Simulation summary

trigonal Ca2Au6Sb (space group P-3m1), (10-10) face, thickness t = 11.0 Å by PBEsol -> surface formation energy 0.9 J/m2
Zr3Co2Ga4 (space group C2/m), (010) surface, 8.1 Å film by BEEF-vdW (remark: doubtful: it includes the strain energy of another functional's geometry) -> surface formation energy 1.8 J/m2
rhombohedral Ti3MoC3N (space group R3m), (11-20) face, thickness t = 4.5 Å by PET-OMat-S (machine-learned potential) -> surface formation energy 3.1 J/m2
Mg2NiSi (space group P63/mmc), (10-10) surface, 3.5 Å film by r2SCAN+rVV10 (remark: doubtful: it includes the strain energy of another functional's geometry) -> surface formation energy 1.4 J/m2
MnAu3 (space group I4/mmm), (100) surface, 6.0 Å film by LDA (remark: doubtful: it includes the strain energy of another functional's geometry) -> surface formation energy 1.9 J/m2
monoclinic CaBiS2Br (space group C2/m), (100) face, thickness t = 13.2 Å by HSE06 -> surface formation energy 0.3 J/m2
trigonal Sr2CaAg3 (space group P-3m1), (10-10) face, thickness t = 4.6 Å by LDA (remark: doubtful: it includes the strain energy of another functional's geometry) -> surface formation energy 0.9 J/m2
cubic TiNb3 (space group Fm-3m), (110) face, thickness t = 4.6 Å by r2SCAN+SOC -> surface formation energy 2.1 J/m2
rhombohedral InAl4N2P3 (space group R3m), (11-20) face, thickness t = 5.5 Å by PBEsol -> surface formation energy 0.9 J/m2
tetragonal Sc2HfP2 (space group P4/mbm), (100) face, thickness t = 13.8 Å by r2SCAN -> surface formation energy 2.0 J/m2
tetragonal TaRu3Ge2 (space group P4/mmm), (101) face, thickness t = 11.4 Å by rev-vdW-DF2 (remark: doubtful: it includes the strain energy of another functional's geometry) -> surface formation energy 2.0 J/m2
tetragonal MoGeSi (space group P4/nmm), (100) face, thickness t = 6.8 Å by HISS (remark: doubtful: it includes the strain energy of another functional's geometry) -> surface formation energy 2.3 J/m2
tetragonal HfZrAg (space group I4mm), (100) face, thickness t = 8.0 Å by HSE06 (remark: doubtful: it includes the strain energy of another functional's geometry) -> surface formation energy 2.0 J/m2
tetragonal YNi2Sb2 (space group P4/nmm), (100) face, thickness t = 6.5 Å by PBEsol -> surface formation energy 1.0 J/m2
HgSnSe (space group P3m1), (11-20) surface, 10.3 Å film by r2SCAN -> surface formation energy 0.2 J/m2
tetragonal RhPt2Ni2Al5 (space group P4/mmm), (110) face, thickness t = 6.2 Å by HSEsol+SOC (remark: doubtful: it includes the strain energy of another functional's geometry) -> surface formation energy 1.7 J/m2
orthorhombic La2CuSn6 (space group Amm2), (010) face, thickness t = 6.7 Å by PBEsol -> surface formation energy 0.9 J/m2
rhombohedral V4Mo3 (space group R-3m), (0001) face, thickness t = 12.4 Å by PBEsol -> surface formation energy 3.3 J/m2
orthorhombic Ti3GaO (space group Cmcm), (110) face, thickness t = 11.8 Å by LDA (remark: doubtful: it includes the strain energy of another functional's geometry) -> surface formation energy 2.4 J/m2
orthorhombic ZrNb2Mo2 (space group Cmcm), (001) face, thickness t = 9.3 Å by r2SCAN -> surface formation energy 2.3 J/m2
tetragonal ZrTi2In5 (space group I4/mmm), (100) face, thickness t = 8.5 Å by LDA (remark: doubtful: it includes the strain energy of another functional's geometry) -> surface formation energy 1.4 J/m2
monoclinic Fe2Nb2O7 (space group C2/m), (110) face, thickness t = 10.0 Å by r2SCAN+rVV10 -> surface formation energy 0.4 J/m2
tetragonal NaAg2Cl3 (space group I4/mmm), (100) face, thickness t = 3.9 Å by MS1 (remark: doubtful: it includes the strain energy of another functional's geometry) -> surface formation energy 0.2 J/m2
trigonal VCo2NiSi5 (space group P3m1), (11-20) face, thickness t = 7.5 Å by PBEsol -> surface formation energy 2.2 J/m2
hexagonal PtAs (space group P6_3/mmc), (10-10) face, thickness t = 6.7 Å by r2SCAN -> surface formation energy 0.6 J/m2
monoclinic PtSeTe (space group C2/m), (010) face, thickness t = 9.9 Å by PBEsol -> surface formation energy 0.9 J/m2
orthorhombic Ba3CaMg (space group Cmcm), (001) face, thickness t = 9.3 Å by HSE06 (remark: doubtful: it includes the strain energy of another functional's geometry) -> surface formation energy 0.3 J/m2
MoPt2-type WPt2, (010) face, thickness t = 7.9 Å by SevenNet-l3i5 (machine-learned potential) -> surface formation energy 2.4 J/m2
BaCuSbSe3 (space group P21/m), (010) surface, 8.2 Å film by PBEsol -> surface formation energy 0.4 J/m2
rhombohedral Fe2CoNi2 (space group R-3m), (10-11) face, thickness t = 6.4 Å by PET-OMat-S (machine-learned potential) -> surface formation energy 2.4 J/m2
hexagonal AuIn (space group P6_3/mmc), (10-10) face, thickness t = 3.7 Å by r2SCAN+SOC (remark: doubtful: it includes the strain energy of another functional's geometry) -> surface formation energy 0.7 J/m2
hexagonal TaSnSe2 (space group P-6m2), (11-20) face, thickness t = 5.1 Å by MACE-MPA-0 (machine-learned potential) -> surface formation energy 0.7 J/m2